{"formula": "m-ZrO2", "case": "Ta_Zr defect, charge 0, spin 1/2, about C1 symmetry, nucleus: Zr with 7 O at 2.06 to 2.27 Å, 3.47 Å from the atom with the most spin", "xc": "DD-PBE0 on HSE06 geometries", "remark": "not checked against measurements", "⁹¹Zr nuclear quadrupole coupling constant (NQCC) [MHz]": -23.8}
{"formula": "ordered Hf0.5Zr0.5O2", "sg": "Pc", "case": "nearest-neighbor Ta_Hf–La_Hf pair, polar orthorhombic phase, Hf and Zr in alternate (001) planes, charge -1, spin 1/2, about C1 symmetry, nucleus: Zr with 7 O at 2.04 to 2.26 Å, 3.45 Å from the atom with the most spin", "xc": "r2SCAN on HSE06 geometries", "remark": "not checked against measurements; the sign means little, as η is near 1", "⁹¹Zr nuclear quadrupole coupling constant (NQCC) [MHz]": 18.9}